Calculated properties

| formula | symmetry | functional | bulk modulus B [GPa] |
|---|---|---|---|
| Sr3LaNb3O12 | R3 | r²SCAN | 128 |